TlYSiS4 [P21/m] was studied in r²SCAN+rVV10, where its hull distance equals 5 meV per atom, its atomisation energy per atom equals 4.76 eV per atom, its D_calc equals 4.44 g/cc and its ΔEf with SOC equals -1.336 eV per atom.
Sc2HfCu3 [Cmmm, No. 65] was studied in r2SCAN, where its bare conduction-electron plasma energy Ep equals 4.48 eV, its smallest eigenvalue of the unscreened plasma frequency tensor equals 4.25 eV, its position of the lowest plasmon resonance equals 13.34 eV, its localised surface plasmon Q factor (−ε1/ε2) for 633 nm light equals 0.22, its percentage of solar radiation absorbed by an opaque slab equals 44 % and its visible light transmission (VLT) through a 10 nm film equals 45 %.
C26H32N2O8 [P-1, No. 2] was studied in r²SCAN+rVV10, where its shear modulus μ equals 6.9 GPa, its Young's modulus of elasticity equals 17.6 GPa, its Poisson's ratio σ equals 0.27, its D_calc equals 1.45 g/cc, its inverse volume compressibility equals 12.3 GPa and its A^U equals 1.8.
Sc3Ru3SiP2 [P-62m, No. 189] was studied in r2SCAN, where its V/N equals 15.1 Å3/atom.
Within r2SCAN, ordered Rh2As0.8P0.2 [R-3m, No. 166] is found to have a shear modulus μ of 80.1 GPa, a Young's modulus of elasticity of 214 GPa, a Poisson's ratio σ of 0.34, a D_calc of 9.98 g/cc, an inverse volume compressibility of 216 GPa and an A^U of 1.1.
Within r2SCAN, Mg5In2Al [I4/mmm] is found to have a partial DOS of In 5s states at EF per eV and In atom of 0.096, a partial DOS of In 5p states at EF per eV and In atom of 0.41 and a partial DOS of Al 3p states at EF per eV and Al atom of 0.54.
ordered MoAs0.5P0.5 [Imm2, No. 44] was studied in r2SCAN, where its interband imaginary permittivity ε″ at 0.5 eV equals 39, its interband imaginary permittivity ε″ at 0.75 eV equals 25, its interband imaginary permittivity ε″ at 1 eV equals 20, its interband imaginary permittivity ε″ at 1.25 eV equals 16, its interband imaginary permittivity ε″ at 1.5 eV equals 16 and its interband imaginary permittivity ε″ at 2 eV equals 23.
Within r2SCAN, Ti4Ru7Sb6 [Im-3m, No. 229] is found to have a L* of 80, a CIELAB red-green coordinate a* of -4, a b* value of 3 and a C*ab of 5.
Within r2SCAN, VRh4Ge2 [R-3m, No. 166] is found to have a D_calc of 9.86 g/cc.
Within r2SCAN, CuAu7 [Fm-3m, No. 225] is found to have a partial DOS of Cu 3d states at EF per eV and Cu atom of 0.065 and a partial DOS of Au 5d states at EF per eV and Au atom of 0.087.
Within r2SCAN, Sc4Zr [I4/m, No. 87] is found to have a V/N of 24.5 Å3/atom.
Within r²SCAN+U, chromic arsenate [Imma, No. 74] is found to have an effective hole mass along the crystallographic c axis of 14 m0, an effective mass of holes in the a direction of 26 m0 and an effective mass of holes in the b direction of 35 m0.